First-principles data

reaction C2* → 2 C* on Si-terminated IrSi(011) (axes b < a < c); harmonic transition-state theory on r2SCAN+rVV10//rev-vdW-DF2 (remark: the same calculation in rev-vdW-DF2 missed its lab check on barriers; a lower path, on which other bonds change too, may exist); decadic logarithm of the forward rate coefficient in s⁻¹ at 200 °C: -15.9; decadic logarithm of the forward rate coefficient in s⁻¹ at 300 °C: -10.9; decadic logarithm of the forward rate coefficient in s⁻¹ at 400 °C: -7.3; 300 °C reverse rate constant per site at unit coverages, log10(k/s⁻¹): -0.4
CH2CCCHCHC* dissociation to CHCCCHCHC* + H* on the IrAl(110) surface exposing both Al and Ir; harmonic transition-state theory on optB88-vdW//rev-vdW-DF2 (remark: the same calculation in rev-vdW-DF2 missed its lab check on barriers); decadic logarithm of the forward rate coefficient in s⁻¹ at 200 °C: 1.1; decadic logarithm of the forward rate coefficient in s⁻¹ at 300 °C: 3.2; decadic logarithm of the forward rate coefficient in s⁻¹ at 400 °C: 4.7; 300 °C reverse rate constant per site at unit coverages, log10(k/s⁻¹): 3.8
the reaction HCl* → Cl* + H* on Rh(111) precovered with 7.9 CO per nm², 1.01 nm² cell; harmonic transition-state theory on optB88-vdW//rev-vdW-DF2 (remark: the same calculation in rev-vdW-DF2 missed its lab check on clean surfaces' barriers); decadic logarithm of the forward rate coefficient in s⁻¹ at 200 °C: 11.8; decadic logarithm of the forward rate coefficient in s⁻¹ at 300 °C: 12.0; decadic logarithm of the forward rate coefficient in s⁻¹ at 400 °C: 12.2; 300 °C reverse rate constant per site at unit coverages, log10(k/s⁻¹): 5.5
CH3OH* dissociation to CH2OH* + H* on the NiAl(110) surface exposing both Al and Ni; harmonic transition-state theory on RPBE//rev-vdW-DF2; decadic logarithm of the forward rate coefficient in s⁻¹ at 200 °C: -3.9; decadic logarithm of the forward rate coefficient in s⁻¹ at 300 °C: -1.2; decadic logarithm of the forward rate coefficient in s⁻¹ at 400 °C: 0.7; 300 °C reverse rate constant per site at unit coverages, log10(k/s⁻¹): 5.6; base-10 logarithm of the reactive sticking coefficient at 300 °C: -15.7
dissociation of adsorbed Ru(C2H5) into Ru* and C2H5* on Ru(10-11); harmonic transition-state theory on r2SCAN+rVV10//rev-vdW-DF2 (remark: the same calculation in rev-vdW-DF2 missed its lab check on barriers; an earlier saddle may be higher); decadic logarithm of the forward rate coefficient in s⁻¹ at 200 °C: 6.5; decadic logarithm of the forward rate coefficient in s⁻¹ at 300 °C: 7.4; decadic logarithm of the forward rate coefficient in s⁻¹ at 400 °C: 8.1; 300 °C reverse rate constant per site at unit coverages, log10(k/s⁻¹): 8.3
reaction TiCpCl3* → TiCpCl2* + Cl* on Si-terminated C54-TiSi2(111); harmonic transition-state theory on r2SCAN+rVV10//rev-vdW-DF2 (remark: the same calculation in rev-vdW-DF2 missed its lab check on barriers); decadic logarithm of the forward rate coefficient in s⁻¹ at 200 °C: 7.4; decadic logarithm of the forward rate coefficient in s⁻¹ at 300 °C: 8.2; decadic logarithm of the forward rate coefficient in s⁻¹ at 400 °C: 8.7; 300 °C reverse rate constant per site at unit coverages, log10(k/s⁻¹): 6.1; base-10 logarithm of the reactive sticking coefficient at 300 °C: -4.1
surface reaction CH3N(CH3)CH2C(CH3)(O)O(ads) + O(ads) → CH3N(CH2)CH2C(CH3)(O)O(ads) + OH(ads) on Cu(111); harmonic transition-state theory on optB88-vdW//rev-vdW-DF2 (remark: the same calculation in rev-vdW-DF2 missed its lab check on barriers); log10 of the site-normalized forward rate constant in s⁻¹ at unit coverages, 200 °C: 4.6; log10 of the site-normalized forward rate constant in s⁻¹ at unit coverages, 300 °C: 6.3; log10 of the site-normalized forward rate constant in s⁻¹ at unit coverages, 400 °C: 7.5; 300 °C reverse rate constant per site at unit coverages, log10(k/s⁻¹): 5.9
reaction Ir(acac)3* + H* → Ir(acac)2* + Hacac* on Ir(111), Hacac: acetylacetone (enol), acac: acetylacetonate; harmonic transition-state theory on RPBE//rev-vdW-DF2 (remark: the barrier may be far too high, as the path may not begin at the reactant's lowest pose; only an estimate, as no saddle converged); log10 of the site-normalized forward rate constant in s⁻¹ at unit coverages, 200 °C: -7.6; log10 of the site-normalized forward rate constant in s⁻¹ at unit coverages, 300 °C: -3.8; log10 of the site-normalized forward rate constant in s⁻¹ at unit coverages, 400 °C: -1.2; 300 °C reverse rate constant per site at unit coverages, log10(k/s⁻¹): -5.8
dissociation of adsorbed Mo(NO) into Mo* and NO* on Mo(321); harmonic transition-state theory on r2SCAN+rVV10//rev-vdW-DF2 (remark: the same calculation in rev-vdW-DF2 missed its lab check on barriers; a ligand is bound by another atom than usual); decadic logarithm of the forward rate coefficient in s⁻¹ at 200 °C: 6.5; decadic logarithm of the forward rate coefficient in s⁻¹ at 300 °C: 7.7; decadic logarithm of the forward rate coefficient in s⁻¹ at 400 °C: 8.5
SiHCH3* dissociation to SiCH3* + H* on the NiSi(111) surface exposing both Ni and Si; harmonic transition-state theory on optB88-vdW//rev-vdW-DF2 (remark: the same calculation in rev-vdW-DF2 missed its lab check on barriers; the surface itself rearranges; the saddle is mainly another motion than the bond's breaking); decadic logarithm of the forward rate coefficient in s⁻¹ at 200 °C: 8.2; decadic logarithm of the forward rate coefficient in s⁻¹ at 300 °C: 9.1; decadic logarithm of the forward rate coefficient in s⁻¹ at 400 °C: 9.6; 300 °C reverse rate constant per site at unit coverages, log10(k/s⁻¹): 2.0
H atom transfer from adsorbed CH3OH to the Si-terminated CoSi2(111) surface, leaving CH3O*; harmonic transition-state theory on r2SCAN+rVV10//rev-vdW-DF2 (remark: the same calculation in rev-vdW-DF2 missed its lab check on barriers); decadic logarithm of the forward rate coefficient in s⁻¹ at 200 °C: 10.6; decadic logarithm of the forward rate coefficient in s⁻¹ at 300 °C: 10.9; decadic logarithm of the forward rate coefficient in s⁻¹ at 400 °C: 11.2; 300 °C reverse rate constant per site at unit coverages, log10(k/s⁻¹): 3.3; base-10 logarithm of the reactive sticking coefficient at 300 °C: -0.1
the reaction CCHCHCHC* → CHCHC* + CHC* on Al-terminated γ-TiAl(110); harmonic transition-state theory on RPBE//rev-vdW-DF2 (remark: a much lower path may exist); decadic logarithm of the forward rate coefficient in s⁻¹ at 200 °C: -3.2; decadic logarithm of the forward rate coefficient in s⁻¹ at 300 °C: -0.5; decadic logarithm of the forward rate coefficient in s⁻¹ at 400 °C: 1.4; 300 °C reverse rate constant per site at unit coverages, log10(k/s⁻¹): 5.4
the reaction O2* → 2 O* on Ni(111); harmonic transition-state theory on r2SCAN+rVV10//rev-vdW-DF2 (remark: the same calculation in rev-vdW-DF2 missed its lab check on barriers; it probably has a faster way to split); decadic logarithm of the forward rate coefficient in s⁻¹ at 200 °C: 12.7; decadic logarithm of the forward rate coefficient in s⁻¹ at 300 °C: 12.7; decadic logarithm of the forward rate coefficient in s⁻¹ at 400 °C: 12.7; 300 °C reverse rate constant per site at unit coverages, log10(k/s⁻¹): -16.8; base-10 logarithm of the reactive sticking coefficient at 300 °C: 0.0
surface reaction CH3CCH_ads → CH3C_ads + CH_ads on Al3Ti(110), Al termination; harmonic transition-state theory on r2SCAN+rVV10//rev-vdW-DF2 (remark: the same calculation in rev-vdW-DF2 missed its lab check on barriers); decadic logarithm of the forward rate coefficient in s⁻¹ at 200 °C: 2.6; decadic logarithm of the forward rate coefficient in s⁻¹ at 300 °C: 4.4; decadic logarithm of the forward rate coefficient in s⁻¹ at 400 °C: 5.7; 300 °C reverse rate constant per site at unit coverages, log10(k/s⁻¹): 6.9; base-10 logarithm of the reactive sticking coefficient at 300 °C: 0.0
N atom transfer from adsorbed CH3C(CH2)(CH3)N to the Al-terminated Al3Ta(110) surface, leaving CH3C(CH2)CH3*; harmonic transition-state theory on RPBE//rev-vdW-DF2; decadic logarithm of the forward rate coefficient in s⁻¹ at 200 °C: 7.5; decadic logarithm of the forward rate coefficient in s⁻¹ at 300 °C: 8.6; decadic logarithm of the forward rate coefficient in s⁻¹ at 400 °C: 9.4; 300 °C reverse rate constant per site at unit coverages, log10(k/s⁻¹): 6.5
reaction Pt(cyclo[CCHCHCHCH])(CH3)3* → Pt(CH3)3* + cyclo[CCHCHCHCH]* on Si-terminated PtSi(011) (axes b < a < c); harmonic transition-state theory on RPBE//rev-vdW-DF2; decadic logarithm of the forward rate coefficient in s⁻¹ at 200 °C: 6.0; decadic logarithm of the forward rate coefficient in s⁻¹ at 300 °C: 7.4; decadic logarithm of the forward rate coefficient in s⁻¹ at 400 °C: 8.3; 300 °C reverse rate constant per site at unit coverages, log10(k/s⁻¹): -1.6